We ran LDA on the (11-20) ZrNiSi surface (space group No. 186) (d_slab = 6.0 Å) and found that its calculated energy gap is 0.00 eV. We ran OFR2 on Sn3Se4 (space group R-3m) and found that its mean density of states in a window of roughly ±0.2 eV centred on EF is 0.440 states/eV per atom. We ran PBEsol on Pt2NiAl3 (space group No. 123) and found that its elastic tensor component C33 is 213.4 GPa, its elastic tensor component C44 is 98.81 GPa and its Poisson's ratio (Voigt–Reuss–Hill average) is 0.396. When β-BiF3 is calculated with r2SCAN, the calculated energy gap is 5.32 eV. We ran r2SCAN+D3(BJ) on V_Zr⁰ in Zr2TiS6 (space group No. 164) (36 atoms/cell) (remark: doubtful: the moment doesn't fit the electron count, so bands are partly filled on this k-mesh) and found that its total magnetization of the cell is 0.668 Bohr magnetons and its highest spin moment of any atom is 0.140 Bohr magnetons. We ran LDA on a sheet of H3CdSI3 (space group P1) (1 layer) (remark: doubtful: it includes the strain energy of another functional's geometry) and found that its ΔEf is -0.54 eV per atom. We ran r2SCAN on Pt_Al in wurtzite AlN (site fraction 1/36) and found that its total magnetization of the cell is 3 Bohr magnetons and its highest spin moment of any atom is 1.151 Bohr magnetons. We ran r2SCAN+D3(BJ) on Na_Hf (13-fold site) in Hf3Te2 (space group No. 139) (site fraction 1/15) and found that its unit cell dimension a is 3.718 Å, its c-axis length is 18.16 Å, its average distance from the dopant site to its 13 nearest neighbors is 3.347 Å and its volume change per atom is 1.865 %. When YZrGe (space group I4/mmm) is calculated with PBEsol, the average volume per atom is 22.1 Å^3/atom. When V_Rh⁰ (site 1 of 3) in Mo3Rh5 (space group No. 38) (32-atom simulation cell, Mo-rich chemical potentials) is calculated with HSE06 (remark: doubtful: it includes the strain energy of another functional's geometry), the formation energy E_f is 2.75 eV. When a neutral O interstitial in NbRhP (space group Pnma) (24-atom cell, from the pure elements) is calculated with MACE-MPA-0 (machine-learned potential), the formation energy E_f is 0.03 eV. We ran MACE-MPA-0 (machine-learned potential) on Te_i⁰ in Pt2AgTe3 (space group No. 164) (36-atom supercell, referenced to the pure elements) (remark: doubtful: a label or description may not fit the structure that was computed) and found that its formation energy E_f is 0.77 eV.